{"compound": "free-standing Hf0.5Zr0.5O2 slab (parent phase: non-polar orthorhombic Pbcn, orientation: (110), cation layers: 6)", "system": "indexed on a 5.0 × 5.7 × 5.2 Å cell, Hf and Zr in alternate planes, bare", "method": "r2SCAN+rVV10", "remark": "the same calculation in HSE06 missed its lab check; the k-mesh can miss a band edge", "depth of the bulk valence band maximum below the average of the two surface vacuum levels [eV]": 6.91}
{"compound": "vacuum-separated ZrO2 (100) slab containing 8 cation planes and constructed from the non-centrosymmetric orthorhombic structure (space group Pca2_1)", "system": "polar axis c, with 2 H2O taken up on each face per 26 Å² cell", "method": "HSE06 on r2SCAN+rVV10 geometries", "remark": "not checked against measurements; sensitive to the arrangement of H; the k-mesh can miss a band edge", "ionisation energy (mean of both faces) [eV]": 7.10, "depth of the conduction band minimum below the vacuum level, averaged over both faces [eV]": 1.48, "calculated bandgap (counting any surface states) [eV]": 5.6}
{"compound": "vacuum-separated HfO2 (110) slab containing 8 cation planes and constructed from the non-centrosymmetric orthorhombic structure (space group Pca2_1)", "system": "polar axis c, with 1 × (O replaced by 2 F) on each face per 36 Å² cell", "method": "HSE06 on r2SCAN+rVV10 geometries", "remark": "not checked against measurements; the k-mesh can miss a band edge", "ionisation energy (mean of both faces) [eV]": 8.95, "depth of the conduction band minimum below the vacuum level, averaged over both faces [eV]": 3.03, "calculated bandgap (counting any surface states) [eV]": 5.9}